ωB97M-V/SMD//B3LYP-D4 gives NH2O⁻-induced Si–C bond scission in Si(OSiH3)(OH)2–CH3 (low-k OSG cluster model) in aqueous solution (1 M etchant, 3 more waters treated explicitly, associative channel) (remark: this method missed its lab check; the change with temperature is unreliable; B3LYP-D4 and ωB97M-V disagree, so the saddle may be misplaced) a Gibbs energy barrier at 80 °C (largest rise from the reactants or any minimum reached first) of 147.0 kJ/mol and a log10 of the Eyring rate per bond in s⁻¹ (80 °C, 1 mol/L of etchant) of -8.9.
HSE06 hybrid DFT predicts that Sn on Hf's site next to Sr on Hf's site in monoclinic HfO2 [P21/c] (charge -1, spin 1/2, about C1 symmetry, nucleus: O with 1 Sn at 1.99 Å, 1 Hf at 2.08 Å, 1 O at 2.12 Å and 1 Sr at 2.44 Å, 2.12 Å from the atom with the most spin) (remark: this charge is never the stable one) has a net p spin on the atom (in its PAW sphere) of 0.388 electrons.
HSE06 hybrid DFT predicts that the P–P complex (PIn–PIn) in InP (indium phosphide) (charge +1, spin 1/2, about C1 symmetry, nucleus: P with 3 P at 2.18 to 2.26 Å, part of the defect, 2.63 Å from the atom with the most spin) (remark: this charge is never the stable one; the isotropic part lacks core polarization) has an isotropic ³¹P hyperfine coupling a of 1731 MHz and an axial ³¹P hyperfine coupling b (A∥ = a + 2b) of 65.2 MHz.
optB88-vdW//rev-vdW-DF2 predicts that CH3CHI adsorbed on Ir(111) precovered with 1.9 (Cp) per nm² (1.61 nm² cell) (remark: the same calculation in rev-vdW-DF2 missed its lab check on clean surfaces; the layer has a lower arrangement that the search missed) has a formation energy (against CH4(g), HI(g) and H2(g)) of 0.61 eV.
r2SCAN meta-GGA gives the Zn–Si complex (ZnGa–SiGa) in GaP (gallium phosphide) (charge 0, Cs symmetry, atom: the defect's Si, with 4 P as neighbours) an on-site force constant (stiffest axis, with all other atoms held) of 14.8 eV/Å², an on-site force constant (middle axis, with all other atoms held) of 13.8 eV/Å² and an on-site force constant (softest axis, with all other atoms held) of 13.6 eV/Å².
RPBE on r2SCAN geometries predicts that substitutional Re on the W site in amorphous W2C (unweighted average over sites) (remark: not checked against measurements; a learned potential made the glass; sites were chosen for an easy hop of the host's atom) has a binding energy to a neighbouring W vacancy (positive if they attract) of -0.11 eV, a barrier to hop into a neighbouring W vacancy of 0.85 eV and an activation energy of the vacancy hop relative to W's own (barrier difference less binding) of 0.15 eV.
HSE06 hybrid DFT predicts that N on O's site near the interface of amorphous Al2O3 on amorphous In3GaZn2O8 (0.1 Å into the amorphous In3GaZn2O8 from interface 1) (remark: one site in one model; includes a wider rearrangement of the stack; an unsure charge correction; its depth differs with its charge; this method missed its lab check) has a transition level above valence band of amorphous In3GaZn2O8 (+5/+4) of 1.16 eV.
r2SCAN+rVV10 predicts that Sb2Te3 (antimony telluride) [R-3m] (tetradymite structure, tensile strain along [10-10], remaining stress components zero) (remark: past the first instability in r2SCAN+rVV10) has a volume change (at 7.5% tensile strain) of 1.8 %, a volume change (at 10% tensile strain) of 1.9 %, a volume change (at 11.2% tensile strain) of 1.6 %, a volume change (at 12.5% tensile strain) of 1.4 %, a volume change (at 15% tensile strain) of 1.3 % and a volume change (at 17.5% tensile strain) of 1.2 %.